DFT results

## Cu/Ni(2 ML)/Cu(111) with the overlayer pseudomorphic, single adatom
RPBE results
remark: not checked against measurements; the added element's arrangement is assumed
lowest hopping diffusion barrier: 0.065 eV